Q: What does DFT-PBEsol give for disorder due to antisite defects in cubic Zr3Al (space group Pm-3m) (LRO parameter 0.74, ordered = 1, random = 0)?
A: The typical distance from Al to the nearest Al is 3.11 Å, the typical distance from Al to the nearest Zr is 2.99 Å and the typical distance from Zr to the nearest Zr is 3.01 Å.

Q: What does DFT-PBEsol give for randomly placed In atoms on Al sites in NiAl (space group Pm-3m) (25.0 per 100 lattice sites, or 50% of the Al sites)?
A: The typical distance from Al to the nearest Al is 2.92 Å, the typical distance from Al to the nearest In is 2.96 Å, the typical distance from Al to the nearest Ni is 2.45 Å, the typical distance from In to the nearest In is 2.97 Å, the typical distance from In to the nearest Ni is 2.59 Å and the typical distance from Ni to the nearest Ni is 2.76 Å.